When V_N near the Si4O5N2/Si(001) interface (depth 0.4 Å from interface 1 into amorphous Si4O5N2, site bonded to 3 Si, EF at VBM(Si), relative to gas-phase N2 molecules) is calculated with HISS (remark: one site in one model; the defect moves or rebonds away from this site; not checked against measurements), the E^f (q = +1) is 3.06 eV.

When fluorine interstitial defect in amorphous In-Ga-Zn oxide of metal composition In:Ga:Zn = 1:2:1 (at a site where it rests at charge -1 as a fluoride ion, with F bonded to Ga at 1.91 Å, Fermi level at the conduction band minimum, against ½F2) is calculated with HSE06 (relaxed in HSE06) (remark: a learned potential made the glass; not checked against measurements; one site in one model), the defect formation energy E^f[X^q] for q = -1 is -3.19 eV.